Simulation summary

Within HSE06 on r2SCAN geometries, a Ga atom (bonded to 5 O; 3.76 Å from the defect) at interstitial H (charge -1; as H on metal; nearest metals Zn at 1.6 Å, Zn at 1.7 Å, In at 3.2 Å, In at 3.4 Å and Zn at 3.4 Å) in low-density non-crystalline InGaZnO₄ (mass density 5.53 g/cm³) (remark: such values missed their lab check; a learned potential made the glass; usually not the lowest form at this charge) is found to have a C_Q(⁷¹Ga) of -17.0 MHz.
Pyridine adsorbed on methylated amorphous SiO₂ with 2.8 Si-CH₃/nm² and 1.4 OH/nm² (model of SiOCH) (at a gas pressure of 10 Pa, in a 1.45 nm² simulation cell) was studied in transition-state theory on r2SCAN+rVV10 (remark: not checked against measurements; one patch of a glass that a learned potential made; the slab may have a lower form), where its log10 of the equilibrium fractional coverage by the intact molecule at 250 °C, ignoring reactions equals -5.0.